Computed values

MnCoPdFe (P4mm) / PBEsol / DOS near E$_{F}$ (about ±0.2 eV) 1.008 states/eV per atom / average electron speed at the Fermi level 2.091 10⁵ m/s / spin polarization near the Fermi level -42.14 % / largest atomic spin magnetic moment 3.386 Bohr magnetons
CsO (Fm$\bar{3}$m), at 1 GPa / PBE / DOS near E$_{F}$ (about ±0.2 eV) 2.339 states/eV per atom / average electron speed at the Fermi level 2.215 10⁵ m/s / relative enthalpy ΔH vs. the Immm polymorph 523.9 meV atom⁻¹
SrCaRu$_{2}$O$_{6}$ (I$\bar{4}$2m) / r2SCAN+rVV10 / DOS near E$_{F}$ (about ±0.2 eV) 0.284 states/eV per atom / spin polarization near the Fermi level -96.24 % / largest atomic spin magnetic moment 1.136 Bohr magnetons
NbW3 (Pm-3m), on the lattice of NbZn3 / PBEsol / DOS near E$_{F}$ (about ±0.2 eV) 1.231 states/eV per atom / average electron speed at the Fermi level 4.184 10⁵ m/s / C$_{11}$ 38.49 GPa / C$_{12}$ 607.2 GPa / C$_{44}$ -213.3 GPa / isotropically averaged Drude plasma energy 8.404 eV
Heusler LiAg$_{2}$Sn / LDA / DOS near E$_{F}$ (about ±0.2 eV) 0.222 states/eV per atom / average electron speed at the Fermi level 12.47 10⁵ m/s
In (Pm$\bar{3}$m) / LDA+SOC / DOS near E$_{F}$ (about ±0.2 eV) 0.517 states/eV per atom / average electron speed at the Fermi level 13.79 10⁵ m/s
TaTi3Si4 (Pmmm), +3% uniaxial strain along [100] / PBEsol / DOS near E$_{F}$ (about ±0.2 eV) 0.609 states/eV per atom / elastic strain energy 5.858 meV atom⁻¹ / applied uniaxial stress (σ > 0 for tension) 4.315 GPa
Nb$_{2}$SnMoS$_{8}$, freestanding sheet / GFN1-xTB (tight binding) / DOS near E$_{F}$ (about ±0.2 eV) 0.614 states/eV per atom
CsCl-type CoFe / PBE (remark: doubtful) / DOS near E$_{F}$ (about ±0.2 eV) 0.719 states/eV per atom
W$_{3}$MoC$_{4}$ (Imm2), -1.5% uniaxial strain along [100] / optB88-vdW / DOS near E$_{F}$ (about ±0.2 eV) 0.154 states/eV per atom
In2Al2N3Sb (P3m1), -3% biaxial strain in the (0001) plane, other dimensions held / optB88-vdW / DOS near E$_{F}$ (about ±0.2 eV) 0.126 states/eV per atom
LaRu$_{3}$Si$_{2}$ (P6/mmm) / LDA / DOS near E$_{F}$ (about ±0.2 eV) 0.972 states/eV per atom
MoReS$_{4}$ (P$\bar{6}$m2) / r2SCAN+rVV10 / DOS near E$_{F}$ (about ±0.2 eV) 0.557 states/eV per atom
HfZr$_{2}$CN$_{2}$ (P3m1) / r²SCAN / DOS near E$_{F}$ (about ±0.2 eV) 0.275 states/eV per atom
Nb$_{2}$V$_{2}$CN$_{3}$ (Imm2), +1.5% uniaxial strain along [001] / PBEsol / DOS near E$_{F}$ (about ±0.2 eV) 0.499 states/eV per atom / elastic strain energy 2.969 meV atom⁻¹ / applied uniaxial stress (σ > 0 for tension) 6.770 GPa
TaNbN$_{2}$ (Pmm2), at 15 GPa / revPBE / DOS near E$_{F}$ (about ±0.2 eV) 0.058 states/eV per atom